Calculated properties

* WMo2Re2S10 (Cm), sheet, 1 layer: PBE+D3(BJ) electron affinity 4.35 eV
* Ge5SiAsP5 (Cm), sheet, 3 layers: r2SCAN+D3(BJ) (remark: doubtful) electron affinity 4.26 eV
* TaNbN2 (Pm), neutral V(Ta) center (site 3 of 3), 24-atom cell: PBE mean outward shift of the defect site's first shell of neighbours 0.112 Å, largest shift of a host atom 0.165 Å
* Mo4S3Se4Te (Pm), P(Se) center (site 4 of 4), 1 in 8: PBE+D3(BJ) computed gap between filled and empty levels 0.000 eV
* zinc silicon nitride (P3m1), (11-20) surface plane, 4.6 Å film: PBE mean distance to the nearest neighbour 1.763 Å, distance between the film's outermost nuclei 3.471 Å, shortest distance between two atoms 1.643 Å
* Ga2AlAs2N (Pm): PBEsol mean distance from N to its 4 nearest neighbours 2.048 Å, mean distance from As to its 4 nearest neighbours 2.407 Å
* MgPb3Se4 (R-3m), neutral V(Pb) center (site 2 of 2), 32-atom cell, from the pure elements: PBE formation energy 2.07 eV
* Mg6As2BiSb (Fmm2), neutral V(Mg) center (10-fold site), 30-atom cell, from the pure elements: SevenNet-l3i5 (machine-learned potential) formation energy 0.53 eV
* Mg2AsI (R3m), (11-20) surface, 11.2 Å film: PW91 electron affinity 3.74 eV
* SrMn2O4 (C2/c), Ni(Mn) center (site 1 of 2), 1 in 8: PBE lattice constant a 8.388 Å, lattice constant b 9.812 Å, lattice constant c 6.001 Å, mean distance from the doped site to its 4 nearest neighbours 1.846 Å, change in volume per atom -0.503 %
* InGa5P2As4 (P3m1), neutral V(Ga) center (site 2 of 5), 36-atom cell, from the pure elements: PBEsol (remark: doubtful) formation energy 3.17 eV
* magnesium monoxide (I4/mmm), P(O) center, under +0.8% of biaxial strain in the (001) plane, 1 in 27: r2SCAN+D3(BJ)-ATM substitution energy 10.02 eV
* MgCdZnO3 (P-3m1), neutral V(Mg) center, 48-atom cell, from the pure elements: PBE formation energy 7.41 eV
* IrPt7 (Cmmm), In(Ir) center, 1 in 4: PBE (remark: doubtful: it includes the strain energy of another functional's geometry) substitution energy -1.45 eV
* β-strontium disilicide (I4_1/amd), (110) surface plane, 7.8 Å film: PBEsol mean distance to the nearest neighbour 2.586 Å, distance between the film's outermost nuclei 6.274 Å, shortest distance between two atoms 2.294 Å
* Mg5Se2Te3 (C2/m), In(Mg) center (site 3 of 3), 1 in 15: r2SCAN computed widest gap near the Fermi level 0.389 eV, computed gap between filled and empty levels 0.000 eV
* Remeika phase La3Co4Sn13, Al(Sn) center (12-fold site), 1 in 26: PBE density of states within about 0.4 eV of the Fermi level 0.413 states/eV per atom
* NbMoSe4 (Cm), sheet, 1 layer: rev-vdW-DF2 formation energy -0.68 eV/atom
* Si2P2O (Cmc2_1), (010) surface plane, 9.5 Å film: LDA electron affinity 4.19 eV
* Al3PAs2 (P3m1), Sn(Al) center (next to 3 As and 1 P), 16.7% Sn: PBEsol lattice constant a 3.979 Å, lattice constant c 10.12 Å, mean distance from the doped site to its 4 nearest neighbours 2.674 Å, change in volume per atom 4.746 %
* ilmenite-type LiAsO3 (R-3): GW (G0W0@PBE) computed band gap 5.68 eV
* Cd2AsP3 (C2), neutral V(As) center, 24-atom cell, from the pure elements: PBEsol formation energy 1.91 eV
* Ag2S (Cmcm), (100) surface, 7.0 Å film: PBE electron affinity 4.20 eV [observed: Ag2S (P21/c): electron affinity 3.66 eV]
* L12 Fe3Ga: PBEsol magnetic moment 1.71 μB/atom